DFT results

When the Sb_Ge defect in MgGe2O5 in P-1, #2 (site 1b at 0 0 0.5) is calculated with r²SCAN with HSE06 band edges, the unpaired electrons (charge +1) is 0.00, the unpaired electrons (charge 0) is 1 and the unpaired electrons (charge -1) is 0.00.

We ran DFT-r2SCAN on the (110) face of AgMn4O8 in I4/m, #87 (outermost layer Ag, subsurface O) and found that its work function is 4.65 eV.

When hexagonal perovskite Ba3MgIr2O9 is calculated with DFT-r2SCAN, the nearest neighbours (Ir–O) is 1.94 Å, the nearest neighbours (Mg–O) is 2.09 Å and the nearest neighbours (Ba–O) is 2.87 Å.

We ran DFT-r2SCAN on the (001) face of Na3LiP2O7 in C2221, #20 (outermost layer half a layer of Na, subsurface O, from the bulk band edges) and found that its electron affinity is 0.50 eV.

When the random-alloy phase of Ni1−xRhx (x = 0.254) in Fm-3m, #225 is calculated with DFT-r2SCAN, the mixing energy is 17.3 meV/atom, the interaction parameter is 0.091 eV per shared site, the net spin moment is 0.82 μB/atom, the density is 10.06 g/cm³ and the volume above Vegard's law is 2.3 %.

We ran r²SCAN with HSE06 band edges on the V_Na defect in Na3Ag3W2O6F6 in R-3, #148 (site 3a at 0 0 0) (remark: further charges may be stable) and found that its transition level above valence band (0/-1) is 1.15 eV and its transition level below conduction band (0/-1) is 2.87 eV.

We ran DFT-r2SCAN on Mg on Hf's site next to W on Hf's site in HfZrO4 in Pc (an ordered alloy) and found that its binding energy (positive if they attract) (Mg_Hf(-1) + W_Hf(+2) → Mg_Hf–W_Hf(+1)) is 0.57 eV, its binding energy (positive if they attract) (Mg_Hf(-2) + W_Hf(+2) → Mg_Hf–W_Hf(0)) is 0.84 eV, its binding energy (positive if they attract) (Mg_Hf(-2) + W_Hf(+1) → Mg_Hf–W_Hf(-1)) is 0.47 eV, its binding energy (positive if they attract) (Mg_Hf(-2) + W_Hf(0) → Mg_Hf–W_Hf(-2)) is 0.06 eV and its binding energy (positive if they attract) (Mg_Hf(-2) + W_Hf(-1) → Mg_Hf–W_Hf(-3)) is -0.14 eV.

When the random-alloy phase of (LaxGd1−x)2O3 (x = 0.25) in Ia-3, #206 is calculated with DFT-r2SCAN, the mixing energy is 9.7 meV/atom, the interaction parameter is 0.129 eV per shared site, the net spin moment is 0.00 μB/atom, the density is 7.16 g/cm³ and the volume above Vegard's law is -0.1 %.

We ran DFT-r2SCAN on the random-alloy phase of VxTa1−xB (x = 0.5) in Cmcm, #63 and found that its volume is 10.2 Å³/atom.

We ran r²SCAN+rVV10 with HSE06 band edges on the Cr_Mg defect in ordered MgTe0.5Se0.5 in Cm, #8 (site 2a at 0.23 0 0.74) and found that its zero phonon line (hole capture at charge -1) is 2.09 eV, its relaxation energy (hole capture at charge -1) is 0.28 eV, its mean phonon energy (hole capture at charge -1) is 28 meV, its lower bound on the Huang Rhys factor (hole capture at charge -1) is 10.0, its classical barrier to nonradiative capture (hole capture at charge -1) is 2.93 eV and its emission peak if radiative (hole capture at charge -1) is 1.81 eV.

We ran r²SCAN with HSE06 band edges on the Ti_Nb defect in fergusonite LaNbO4 and found that its unpaired electrons (charge +2) is 1, its unpaired electrons (charge +1) is 0.00 and its unpaired electrons (charge -1) is 0.00.

When the Pb_Bi defect in SrBiO2Br in Cmcm, #63 is calculated with DFT-HSE06, the transition level above valence band (+1/0) is 0.67 eV, the transition level below conduction band (+1/0) is 3.58 eV, the transition level above valence band (0/-1) is 1.07 eV and the transition level below conduction band (0/-1) is 3.19 eV.

When the Si_Ga-Be_Ga complex in β-Ga2O3 is calculated with DFT-HSE06, the binding energy (positive if they attract) (Fermi level at the host's own trapped hole's level) is -0.34 eV, the binding energy (positive if they attract) (Fermi level at mid-gap) is 0.35 eV, the binding energy (positive if they attract) (Fermi level at the conduction band's bottom) is 0.35 eV and the binding energy (positive if they attract) (between neutral defects) is 3.34 eV.

When the (10-1) face of LiBa2GaS4 in P21/m, #11 (outermost layer Li, subsurface Ba) is calculated with r²SCAN+rVV10, the surface energy is 0.47 J/m2.

We ran DFT-r2SCAN on the (10-11) face of K2Hg7 in P-3m1, #164 (outermost layer Hg, subsurface 2 Hg, Hg and 2 K and, on the other side, outermost layer 2 Hg, subsurface Hg and 2 K) and found that its mean surface energy is 0.29 J/m² and its mean tensile surface stress averaged over directions is 0.2 N/m.

When the V_Sr defect in Sr2ZrO4 in Pbam, #55 is calculated with r²SCAN with HSE06 band edges, the emission width at 300 K (electron capture at charge -1) is 0.69 eV.